Computed values

## Ba2IrPdN (space group P4/mmm)
r2SCAN+rVV10 results
quadrupole coupling size (N): 2.31 MHz
highest NQR line (N): 1.74 MHz

## ScMgIr4Ga2 (space group P4/mmm), 193Ir Mössbauer spectrum
DFT-r2SCAN results
isomer shift against Ir metal (Ir): -0.67 mm/s

## LaCu<sub>2</sub>GaSn intermetallic (space group P4/nmm, no. 129)
DFT-r2SCAN results
density: 7.60 g/cm³

## Hf<sub>6</sub>Ge<sub>2</sub>B (space group P-62m, no. 189)
DFT-r2SCAN results
states at Fermi level with spin-orbit coupling: 0.42 per eV per atom

## Ba<sub>3</sub>Sr<sub>4</sub>(BO<sub>3</sub>)<sub>3</sub>F<sub>5</sub> (space group P6<sub>3</sub>mc, no. 186)
r2SCAN shifted to the HSE06 gap results
refractive index at long wavelengths: 1.67
electronic permittivity: 2.79
refractive index at 589 nm: 1.68
birefringence at long wavelengths: 0.025
birefringence at 589 nm: 0.027
Abbe number: 66

## ZrRhCu<sub>2</sub> intermetallic (space group I-4m2, no. 119)
DFT-r2SCAN results
interband ε2 (0.5 eV): 6.4
interband ε2 (0.75 eV): 7.1
interband ε2 (1 eV): 14
interband ε2 (1.25 eV): 23
interband ε2 (1.5 eV): 24
interband ε2 (2 eV): 28

## potassium indium niobium chloride (KInNbCl<sub>6</sub>) (space group P-31c, no. 163)
r2SCAN+rVV10 results
hole mass (in the ab plane): 1.9 m_e

## manganese cobalt nitride (MnCo<sub>3</sub>N) (space group Pm-3m, no. 221)
DFT-r2SCAN results
plasma frequency: 2.93 eV
rms Fermi velocity: 3.97 ×10⁵ m/s
resistivity times mean free path: 23.6 ×10⁻¹⁶ Ω m²
spin polarisation of current: 33 %

## CaLaPtAu intermetallic (space group Amm2, no. 38)
DFT-r2SCAN results
absorption of a small sphere in water (400 to 700 nm): 19 μm²/μm³
absorption of a small sphere in water (700 to 1350 nm): 8.8 μm²/μm³

## BaYBS<sub>4</sub> (space group P2<sub>1</sub>/m, no. 11)
DFT-r2SCAN results
r2SCAN gap without the coupling: 2.23 eV

## KMnP (space group P4/nmm)
r2SCAN+rVV10 results
quadrupole coupling size (Mn): 22.5 MHz
highest NQR line (Mn): 6.74 MHz
field gradient Vzz (P): -0.129 ×10²¹ V/m²
field gradient's asymmetry (P): 0.00

## YScMg<sub>4</sub> intermetallic (space group F-43m, no. 216)
DFT-r2SCAN results
states at the Fermi level per eV per atom of its element (Y 4d): 1.74
states at the Fermi level per eV per atom of its element (Sc 3d): 2.39

## HfPdAg intermetallic (space group Cmcm, no. 63)
DFT-r2SCAN results
field gradient Vzz (Hf): 5.18 ×10²¹ V/m²
field gradient's asymmetry (Hf): 0.14
quadrupole coupling size (Hf): 422 MHz
highest NQR line (Hf): 90.3 MHz
field gradient Vzz (Pd): -7.35 ×10²¹ V/m²
field gradient's asymmetry (Pd): 0.33

## samarium beryllium chromium sulfide (Sm<sub>3</sub>BeCrS<sub>7</sub>) (space group P6<sub>3</sub>, no. 173)
DFT-r2SCAN results
hole mass (in the ab plane): 1.4 m_e
hole mass (along c): 0.71 m_e

## CrMn (space group Pm-3m)
DFT-r2SCAN results
volume: 14 Å³ per atom

## ScCuAu<sub>4</sub>Al<sub>2</sub> intermetallic (space group R-3m, no. 166)
DFT-r2SCAN results
states at the Fermi level: 0.37 per eV per atom